Simulation summary

| compound | symmetry | method | result |
|---|---|---|---|
| NiAs-type SnIr | - | DFT-r2SCAN | density of states within about 0.2 eV of the Fermi energy 0.366 states/eV per atom; avg. Fermi velocity v$_{F}$ 8.327 10⁵ m/s; arithmetic mean of the Voigt and Reuss shear moduli 61.95 GPa; VRH Young's modulus 165.9 GPa; single-crystal elastic constant C11 211.4 GPa; single-crystal elastic constant C12 144.9 GPa |
| C$_{6}$Br$_{6}$ | P2$_{1}$/c | N12 | m$_{e}$* 0.66 m_0 |